Cl substituting for Si at the coincidence interface of tetragonal MoSi₂(110) with N-terminated WC-type TaN(0001), one solute atom per 0.71 nm², matched at 4:9 surface cells, rotated by 0.1°, TaN strained by 2.8% and 2.5% by RPBE (remark: the same calculation in r2SCAN missed its lab check; an idealized interface, with no sites tried inside the TaN; the fracture surfaces are metastable) -> free-surface minus interface segregation energy per solute atom (Rice-Wang, negative = embrittling), with the solute on the TaN fracture surface -2.95 eV
Al at the Σ7 (321)[-111] symmetric tilt grain boundary in fcc Ir, one solute atom per 0.83 nm² by PBEsol (remark: only its sign in r2SCAN was checked against measurements) -> ΔW_sep per solute atom (Rice-Wang), as-cleaved solute site, negative for embrittlement -0.43 eV
B substituting for Si at the coincidence interface of C54 TiSi2(001) with bcc Ta(110), one solute atom per 1.18 nm², matched at 6:15 surface cells, rotated by 10.7°, Ta strained by 1.6% and 0.2%, with a the shortest axis and c the longest by PBEsol (remark: the same calculation in r2SCAN missed its lab check; an idealized interface, with no sites tried inside the Ta; may depend strongly on the coverage; the conductor would break within itself first) -> Δ(2γ_int) per solute atom in the Rice-Wang model, solute on the Ta fracture surface (negative = embrittling) 0.57 eV
Cl substituting for Si at the metastable form of the coincidence interface of C54 TiSi2(001) with N-terminated TiN(111), one solute atom per 1.38 nm², matched at 7:19 surface cells, rotated by 4.2°, TiN strained by -3.1% and -3.6%, with a the shortest axis and c the longest by RPBE (remark: the same calculation in r2SCAN missed its lab check; an idealized interface, with no sites tried inside the TiN; the clean interface may be only metastable; the fracture surfaces are metastable; the conductor would break within itself first) -> free-surface minus interface segregation energy per solute atom (Rice-Wang, negative = embrittling), with the solute on the TiSi₂ fracture surface -3.03 eV
W_Cu at the Al-terminated θ-CuAl₂(001)/O-terminated α-quartz SiO₂(0001) coincidence interface, one solute atom per 1.08 nm², matched at 3:5 surface cells, rotated by 15°, SiO2 strained by 3.5% and -0.4% by RPBE (remark: the same calculation in r2SCAN missed its lab check; an idealized interface, with no sites tried inside the SiO2; the partner has distorted; the conductor would break within itself first; the fracture surfaces are metastable; the bare oxygen-rich face may have a lower form) -> free-surface minus interface segregation energy per solute atom (Rice-Wang, negative = embrittling), with the solute on the CuAl₂ fracture surface 0.63 eV
P substituting for Si at the coincidence interface of tetragonal MoSi2(110) with Ti(0001), one solute atom per 0.71 nm², matched at 4:9 surface cells, rotated by 0.1°, Ti strained by 2.8% and 2.5% by RPBE (remark: the same calculation in r2SCAN missed its lab check; an idealized interface, with no sites tried inside the Ti; a lower structure may exist; a lower, rearranged form isn't counted; the conductor would break within itself first) -> free-surface minus interface segregation energy per solute atom (Rice-Wang, negative = embrittling), with the solute on the MoSi₂ fracture surface 0.35 eV
S_Al at the IrAl(110)/α-quartz SiO₂(0001) coincidence interface with O-terminated SiO₂, one solute atom per 1.27 nm², matched at 10:6 surface cells, rotated by 0°, SiO2 strained by 1.4% and -0.6% by PBEsol (remark: the same calculation in r2SCAN missed its lab check; an idealized interface, with no sites tried inside the SiO2; the partner has distorted; the conductor would break within itself first; the fracture surfaces are metastable; the bare oxygen-rich face may have a lower form) -> free-surface minus interface segregation energy per solute atom (Rice-Wang, negative = embrittling), with the solute on the IrAl fracture surface -3.15 eV
W replacing Si at the coincidence-lattice interface between Si-terminated CoSi₂(111) and N-terminated TaN(0001) in the WC structure, one solute atom per 0.86 nm², matched at 7:12 surface cells, rotated by 10.9°, TaN strained by -2.2% and -2.2% by r²SCAN (remark: this method missed its lab check; an idealized interface, with no sites tried inside the TaN; a lower structure may exist; the clean interface may be only metastable; the conductor would break within itself first; the fracture surfaces are metastable) -> free-surface minus interface segregation energy per solute atom (Rice-Wang, negative = embrittling), with the solute on the TaN fracture surface 0.47 eV, change in ideal work of separation per unit area on solute segregation, solute remaining on the TaN surface 0.09 J m⁻²
fcc Al symmetric tilt Σ5 (310)/[001] GB with Zn solute, one solute atom per 1.01 nm² by PBEsol (remark: only its sign in r2SCAN was checked against measurements) -> Rice-Wang change in work of separation per solute atom, solute at its most stable site on either fracture surface (negative if embrittling) -0.13 eV
Br at the coincidence boundary between Mo (001) and TiN (001), one solute atom per 0.79 nm², matched at 8:9 surface cells, rotated by 45°, TiN strained by -0.7% and -0.7% by r²SCAN (remark: this method missed its lab check; an idealized interface, with no sites tried inside the TiN) -> Δ(2γ_int) per solute atom in the Rice-Wang model, solute on the Mo fracture surface (negative = embrittling) -3.90 eV, segregation-induced change in ideal work of fracture per unit area, solute ending up on the Mo fracture surface -0.79 J m⁻²
Ti substituting for Al at the coincidence interface of RuAl(110) with O-terminated α-quartz SiO2(0001), one solute atom per 1.26 nm², matched at 10:6 surface cells, rotated by 0°, SiO2 strained by 1.1% and -1% by PBEsol (remark: the same calculation in r2SCAN missed its lab check; an idealized interface, with no sites tried inside the SiO2; the partner has distorted; the interface was relaxed in a higher electronic state; the conductor would break within itself first; the fracture surfaces are metastable; the bare oxygen-rich face may have a lower form) -> free-surface minus interface segregation energy per solute atom (Rice-Wang, negative = embrittling), with the solute on the RuAl fracture surface 0.47 eV
substitutional As at a Si site of the coincidence interface joining Si-terminated CoSi₂(111) to N-terminated wurtzite AlN(000-1), one solute atom per 1.10 nm², matched at 9:13 surface cells, rotated by 13.9°, AlN strained by 0.7% and 0.7% by r²SCAN (remark: this method missed its lab check; an idealized interface, with no sites tried inside the AlN; the conductor would break within itself first) -> free-surface minus interface segregation energy per solute atom (Rice-Wang, negative = embrittling), with the solute on the CoSi₂ fracture surface -1.01 eV, change in ideal work of separation per unit area on solute segregation, solute remaining on the CoSi₂ surface -0.15 J m⁻²
interfacial Mn in the Ru(0001)/Ti(0001) coincidence cell, one solute atom per 1.01 nm², matched at 16:13 surface cells, rotated by 13.9°, Ti strained by 2.2% and 2.2% by r²SCAN (remark: this method missed its lab check; an idealized interface, with no sites tried inside the Ti; the conductor would break within itself first) -> Δ(2γ_int) per solute atom in the Rice-Wang model, solute on the Ru fracture surface (negative = embrittling) -0.53 eV, segregation-induced change in ideal work of fracture per unit area, solute ending up on the Ru fracture surface -0.08 J m⁻²
Ni solute at the Σ13 (320)/[001] symmetrical tilt grain boundary of fcc Cu, one solute atom per 0.69 nm² by PBEsol (remark: only its sign in r2SCAN was checked against measurements) -> Rice-Wang change in work of separation per solute atom, solute at its most stable site on either fracture surface (negative if embrittling) 0.01 eV
Ni at the Mo(110)/Ti(0001) coincidence interface, one solute atom per 1.05 nm², matched at 15:14 surface cells, rotated by 0.4°, Ti strained by 1.4% and -0.6% by RPBE (remark: the same calculation in r2SCAN missed its lab check; an idealized interface, with no sites tried inside the Ti; the partner has distorted; may depend strongly on the coverage; the host has moments that may be an artifact) -> Δ(2γ_int) per solute atom in the Rice-Wang model, solute on the Mo fracture surface (negative = embrittling) 0.90 eV
Cl on Co sites at the coincidence-matched bcc Ta(110)/B20 CoSi(001) interface, one solute atom per 1.15 nm², matched at 6:15 surface cells, rotated by 1°, Ta strained by 2.7% and -3.2% by r²SCAN (remark: this method missed its lab check; an idealized interface, with no sites tried inside the Ta; r2SCAN probably overstates its magnetism; the host has moments that may be an artifact; the interface was relaxed in a higher electronic state; the conductor would break within itself first) -> Δ(2γ_int) per solute atom in the Rice-Wang model, solute on the Ta fracture surface (negative = embrittling) -4.80 eV, segregation-induced change in ideal work of fracture per unit area, solute ending up on the Ta fracture surface -0.67 J m⁻²
interstitial carbon at the Σ = 9 (221)[1-10] symmetrical tilt grain boundary in RuAl with the CsCl structure, one solute atom per 0.80 nm² by PBEsol (remark: not checked against measurements; the fracture surfaces are metastable) -> Rice-Wang change in work of separation per solute atom, solute at its most stable site on either fracture surface (negative if embrittling) -0.55 eV
RhAl (CsCl prototype), Σ5 (310)[001] symmetric tilt GB, Mg on Al site, one solute atom per 0.84 nm² by PBEsol (remark: not checked against measurements) -> ΔW_sep per solute atom (Rice-Wang), as-cleaved solute site, negative for embrittlement 0.04 eV
Pd at the Ir(111)/TiN(111) coincidence interface with Ti-terminated TiN, one solute atom per 1.02 nm², matched at 16:13 surface cells, rotated by 13.9°, TiN strained by 0.8% and 0.8% by PBEsol (remark: the same calculation in r2SCAN missed its lab check; an idealized interface, with no sites tried inside the TiN; the conductor would break within itself first) -> Δ(2γ_int) per solute atom in the Rice-Wang model, solute on the Ir fracture surface (negative = embrittling) -0.25 eV
W substituting for Cu at the coincidence interface of Al-terminated θ-CuAl2(001) with Ta-terminated WC-type TaN(0001), one solute atom per 1.08 nm², matched at 3:15 surface cells, rotated by 15°, TaN strained by 0.1% and -3.7% by r²SCAN (remark: this method missed its lab check; an idealized interface, with no sites tried inside the TaN; may depend strongly on the coverage; the host has moments that may be an artifact; the conductor would break within itself first; the fracture surfaces are metastable) -> free-surface minus interface segregation energy per solute atom (Rice-Wang, negative = embrittling), with the solute on the CuAl₂ fracture surface -0.63 eV, change in ideal work of separation per unit area on solute segregation, solute remaining on the CuAl₂ surface -0.09 J m⁻²
Ca at the Cu(111)/Ru(0001) coincidence interface, one solute atom per 0.72 nm², matched at 13:12 surface cells, rotated by 16.1°, Ru strained by -2.7% and -2.7% by RPBE (remark: the same calculation in r2SCAN missed its lab check; an idealized interface, with no sites tried inside the Ru; the conductor would break within itself first) -> Δ(2γ_int) per solute atom in the Rice-Wang model, solute on the Ru fracture surface (negative = embrittling) -1.90 eV
Mn replacing Sc at the coincidence interface between Al₃Sc(111) and Ru(0001), one solute atom per 0.87 nm², matched at 3:13 surface cells, rotated by 16.1°, Ru strained by 2.7% and 2.7% by PBEsol (remark: the same calculation in r2SCAN missed its lab check; an idealized interface, with no sites tried inside the Ru; the conductor would break within itself first) -> free-surface minus interface segregation energy per solute atom (Rice-Wang, negative = embrittling), with the solute on the Al₃Sc fracture surface 0.15 eV
Pt segregated at the Σ3 (112)[1-10] symmetric tilt grain boundary in fcc Rh, one solute atom per 0.71 nm² by RPBE (remark: only its sign in r2SCAN was checked against measurements) -> Rice-Wang change in work of separation per solute atom, solute at its most stable site on either fracture surface (negative if embrittling) -0.27 eV
bismuth solute at the Σ3[1-10](111) symmetrical tilt grain boundary in body-centered cubic molybdenum, one solute atom per 0.69 nm² by PBEsol (remark: only its sign in r2SCAN was checked against measurements) -> ΔW_sep per solute atom (Rice-Wang), as-cleaved solute site, negative for embrittlement -2.66 eV